DFT results

We ran LAK on r2SCAN geometries on an O atom (bonded to 2 Ga and 1 Zn; 2.80 Å from the defect) at interstitial H (charge -1; as a hydroxyl; nearest metals Zn at 2.4 Å, Ga at 2.4 Å, Ga at 2.8 Å, Ga at 3.4 Å and Ga at 3.6 Å) in melt-quenched amorphous InGaZnO4 (quench rate 270 K/ps) (remark: such values missed their lab check; a learned potential made the glass; metals trap two of the electrons, and in HSE06 such forms are almost never as stable as charge +1; includes a lasting rearrangement of the glass) and found that its C_Q(¹⁷O) is 4.56 MHz.